DFT results

| Crystal | Symmetry | Case | Functional | Remark | Result |
|---|---|---|---|---|---|
| Cs4KH5 | R-3m | (11-20) surface, 6.5 Å film | DFT-HSE06 | - | ionization energy 3.48 eV |
| Ca2CdSbBi | Cmc21 | (100) surface, 9.3 Å film | DFT (LDA) | - | electron affinity 3.82 eV |
| Fe₂SnPb₃ intermetallic | Fmm2 | - | DFT-PBEsol | - | formation energy 0.22 eV per atom |
| Y₂PdGa₂ intermetallic | C2/m | (010) face, film thickness 8.6 Å | DFT-r2SCAN | - | work function 3.57 eV |
| Cs₂Zn₂STe₂ (010) | C2/m | film thickness 11.0 Å | DFT-r2SCAN | - | surface energy 0.24 J/m² |
| tantalum ruthenium oxide TaRuO₄ | I4₁md | (110) face, film thickness 9.6 Å | DFT-HSE06 | - | theoretical band gap 1.13 eV |
| Cu₂CdGeSeTe₃ (010) | Cm | film thickness 8.5 Å | DFT-PBEsol | - | electron affinity 4.08 eV |
| MgHgSeTe | Pmm2 | neutral Te-on-Se antisite, 32-atom cell, from the pure elements | DFT-r2SCAN | - | formation energy 0.44 eV |
| Co₂Pt₂Ni₃ intermetallic | I4/mmm | (001) face, film thickness 12.2 Å | DFT-PBEsol | - | density of states within about 0.2 eV of the Fermi level 1.297 states/eV per atom; spin polarisation near the Fermi level -50.66 %; largest spin moment on one atom 1.799 μB |
| V₂W intermetallic | I4/mmm | titanium replacing vanadium, site fraction 1/18 | DFT-r2SCAN | - | density of states within about 0.4 eV of the Fermi level 1.191 states/eV per atom |
| magnesium cadmium zinc sulfide MgCd₂ZnS₄ | I-4 | neutral antisite zinc on the cadmium sublattice (site 2 of 2), 32-atom host supercell | RS-DDH | - | theoretical widest gap near the Fermi level 3.104 eV; theoretical gap between filled and empty levels 3.104 eV |
| NaPb₄B₃N₆ | Im-3m | - | DFT-PBEsol | - | highest zone-centre vibration of the computed cell 1642 cm⁻¹; Poisson's ratio (Hill average) 0.314; longitudinal speed of sound in a polycrystal 4.139 km/s; transverse speed of sound in a polycrystal 2.157 km/s; elastic Debye temperature 290.3 K |
| Zn8SeTe7 | P3m1 | neutral H interstitial, 48-atom cell, from the pure elements | DFT-r2SCAN | - | formation energy 2.09 eV |
| Sn₂GeSi₉ | P1 | aluminum replacing tin (next to 2 Ge and 2 Si), site fraction 1/4 | SCAN | doubtful: it includes the strain energy of another functional's geometry | substitution energy -0.15 eV |
| Hf3Pd4Ge2Si2 | C2/m | Ta substituting for Hf (13-fold site), 1 in 9 | SevenNet-0 (machine-learned potential) | - | substitution energy 1.13 eV |
| magnesium lead manganese oxide Mg₂PbMnO₆ | R3 | bismuth replacing lead, site fraction 1/4 | DFT-r2SCAN | - | net spin moment of the cell 11 μB; largest spin moment on one atom 2.659 μB |
| Y₃CuAg₂Al₃ intermetallic | P-62m | - | vdW-DF3-opt1 | - | theoretical band gap 0.00 eV |
| Ce₃Pt₃Bi₄ intermetallic | I-43d | silicon replacing bismuth, site fraction 1/16 | DFT-PBEsol | - | lattice constant a 9.888 Å; mean distance from the doped site to its 3 nearest neighbours 2.374 Å; change in volume per atom -0.609 % |
| Y₅ScCu₄ intermetallic | P4/mmm | (110) face, film thickness 7.3 Å | DFT-HSE06 | doubtful: it includes the strain energy of another functional's geometry | surface energy 1.12 J/m² |
| L12 Ni₃Al | - | magnesium replacing nickel, site fraction 1/24 | BEEF-vdW | - | density of states within about 0.4 eV of the Fermi level 0.960 states/eV per atom; spin polarisation near the Fermi level -20.71 %; net spin moment of the cell 3.644 μB; largest spin moment on one atom 0.266 μB |
| cadmium zinc telluride CdZn₆Te₇ | R3m | neutral vacant tellurium site (site 4 of 7), 42-site supercell, all Δμ = 0 relative to the elemental phases | BLYP+D3 | doubtful: it includes the strain energy of another functional's geometry | formation energy 3.05 eV |
| MnPt₄Co₂Ni₂ intermetallic | Immm | - | DFT-HSE06 | doubtful: it includes the strain energy of another functional's geometry | formation energy -0.37 eV per atom |
| platinum germanide Pt₃Ge₂ | Cmcm | arsenic replacing germanium (7-fold site), site fraction 1/12 | DFT-PBEsol | - | density of states within about 0.4 eV of the Fermi level 0.391 states/eV per atom |
| cesium indium bismuth hydride CsInBiH | P3m1 | (11-20) face, film thickness 9.5 Å | AM05 | - | electron affinity 2.33 eV |